First-principles data

Task: estimate the PET-OMat-S (machine-learned potential) result for a neutral missing Cd atom (v_Cd) in cadmium tin arsenide (CdSnAs2) (P-4m2) (32-atom host supercell, chemical potentials taken from the elemental phases).
Answer: defect formation energy 1.65 eV

Task: estimate the r2SCAN result for the (010) face of Sr2ZnAl3 (Cm) (thickness t = 4.7 Å).
Answer: mean distance to the nearest neighbour 2.844 Å, distance between the film's outermost nuclei 3.064 Å and shortest distance between two atoms 2.578 Å

Task: estimate the HISS result for the (10-10) surface of MgZn5Se4Te2 (P31m) (6.2 Å film).
Answer: calculated band gap 3.65 eV

Task: estimate the PBEsol result for a neutral missing In atom (v_In) in Ca3InN3 (P6_3/m) (28-atom supercell).
Answer: net spin moment of the cell 2.985 μB and largest spin moment on one atom 0.685 μB

Q: What does r2SCAN give for the (100) face of Pt8Ag (I4/mmm) (thickness t = 10.1 Å)?
A: The mean distance to the nearest neighbour is 2.675 Å, the distance between the film's outermost nuclei is 8.487 Å and the shortest distance between two atoms is 2.660 Å.

Task: estimate the PET-OMat-S (machine-learned potential) result for CoAu2CuSn4 (P3m1).
Answer: shear modulus (Hill average) 24.44 GPa, Young's modulus (Hill average) 66.76 GPa, elastic constant C11 105.0 GPa, elastic constant C12 74.33 GPa, elastic constant C13 62.91 GPa and elastic constant C33 138.7 GPa

Task: estimate the HSE06 result for the (110) surface of MnGaB (Cmmm) (5.5 Å film).
Answer: largest spin moment on one atom 3.462 μB

Q: What does r2SCAN give for Zn at the Ag position (Zn_Ag) in Pt3Ag (I4/mmm) (1 in every 8 substituted)?
A: The lattice constant a is 3.956 Å, the lattice constant c is 7.945 Å, the mean distance from the doped site to its 12 nearest neighbours is 2.757 Å and the change in volume per atom is -0.651 %.

Task: estimate the LDA result for Sr3PdAl3Ge2 (P-62m).
Answer: energy of formation -0.59 eV/atom

Task: estimate the PBEsol+D3 result for a neutral missing Ag atom (v_Ag) in SrAg2S2 (I4_1/amd) (30-atom host supercell, chemical potentials taken from the elemental phases) (remark: doubtful: it includes the strain energy of another functional's geometry).
Answer: defect formation energy 1.71 eV

Q: What does PBEsol give for CuSbSe (Pmn2_1)?
A: The energy of formation is -0.11 eV/atom.

Task: estimate the PBEsol result for a neutral missing C atom (v_C) in Ta2W4CN5 (P3m1) (48-atom supercell).
Answer: density of states within about 0.4 eV of the Fermi level 0.332 states/eV per atom

Task: estimate the HSEsol result for CaAg2SiSe4 (I222).
Answer: calculated smallest direct gap 1.385 eV

Task: estimate the HSE12s result for the (110) face of SrCaSi (F-43m) (thickness t = 5.2 Å).
Answer: calculated band gap 0.59 eV

Task: estimate the PBEsol result for a neutral missing Ga atom (v_Ga) in ordered MgIn1.5Ga0.5O4 (R-3m) (56-atom supercell).
Answer: net spin moment of the cell 2.991 μB and largest spin moment on one atom 0.243 μB

Task: estimate the r2SCAN result for CaSb7Te6 (Pm) (close pair).
Answer: shortest distance between the two Ca atoms 4.312 Å